Q: What does r²SCAN give for C at the Rh(111)/TaN(0001) coincidence interface with Ta-terminated WC-type TaN (most stable interstitial site, one solute atom per 1.00 nm², matched at 16:13 surface cells, rotated by 13.9°, TaN strained by 1.5% and 1.5%) (remark: not checked against measurements; an idealized interface, with no sites tried inside the TaN)?
A: The segregation energy from an interstitial site in bulk Rh (negative if bound) is -0.78 eV.

Task: estimate the RPBE on rescaled rev-vdW-DF2 geometries result for Al substituting for one Ir atom 2.2 Å beneath the stepped Ir(211) surface (remark: the same calculation in rev-vdW-DF2 missed its lab check on pure metals).
Answer: substitution energy (Al taken from solid Al, Ir returned to solid Ir) -1.85 eV and segregation energy (from the like site 4.6 Å deep, negative if this site is favored) -0.54 eV

Task: estimate the r²SCAN result for an O atom (bonded to 2 In, 1 Ga and 1 Zn; 3.68 Å from the defect) at an O vacancy holding one H (charge -1; as H on metal; the missing O was bonded to 2 Ga and 1 Zn; nearest metals Zn at 1.5 Å, Ga at 1.7 Å, Ga at 2.1 Å, In at 3.3 Å and In at 3.8 Å) in a-InGaZnO4 at a low density of 5.24 g/cm³ (remark: not checked against measurements; a learned potential made the glass; metals trap two of the electrons, and in HSE06 such forms are almost never as stable as charge +1; without the cell's charged background, about 0.2 eV higher per unit of positive charge; with the core hole its sign may differ).
Answer: initial-state O 1s binding-energy shift (relative to its element's mean in the defect-free film) 0.31 eV and initial-state O 1s binding-energy shift (relative to the same atom without the defect) -0.30 eV

Q: What does HSE06 + Boltzmann transport with a constant mean free path give for TaNi2TeSe in Pnma (r2SCAN structure, axes b < a < c) (remark: not checked against measurements; without dispersion, so weakly bound layers or chains may lie too far apart)?
A: The transverse orbital magnetoresistance Δρ/ρ (averaged over three axes, with field times mean free path at 100 T nm) is 1.1 %, the transverse orbital magnetoresistance Δρ/ρ (averaged over three axes, with field times mean free path at 1000 T nm) is 36 %, the longitudinal orbital magnetoresistance Δρ/ρ (averaged over three axes, with field times mean free path at 100 T nm) is 1.4 % and the longitudinal orbital magnetoresistance Δρ/ρ (averaged over three axes, with field times mean free path at 1000 T nm) is 18 %.

Task: estimate the rev-vdW-DF2//r²SCAN+rVV10 result for the reaction Zr* + 4 F* + NH3(g) → Zr vacancy + ZrF3(NH2)(g) + HF(g) at a top Zr atom (originally bonded to 6 F) on β-ZrF4 (100) facet (1.54 nm² cell) (remark: r2SCAN+rVV10 missed its lab check on which materials etch).
Answer: overall reaction energy per atom removed 3.78 eV

Q: What does r²SCAN+rVV10 give for layered hexagonal (held flat) GaN with Sc on 33.3% of the cation sites (clamped to the wurtzite phase's (0001) plane at 0% biaxial strain, one quasi-random Ga32Sc16N48 cell)?
A: The mean Bader charge of Ga is 1.68 e, the mean Bader charge of Sc is 1.88 e and the mean Bader charge of N is -1.75 e.

Task: estimate the r²SCAN+rVV10 + spin-orbit coupling result for the Sn_B–H_ad complex in free-standing monolayer h-BN (remark: the conduction band edge is a weakly bound state; such values missed their lab check).
Answer: transition level below conduction band (0/-1) 0.90 eV

Task: estimate the r²SCAN-D4//PBE0-D3(BJ) result for the gas-phase reaction VCl4 + HF → VFCl3 + HCl (remark: not checked against measurements; the barrier from the reactants' complex may be much higher).
Answer: activation enthalpy at 298 K (one step, from separated reactants) 27.2 kJ/mol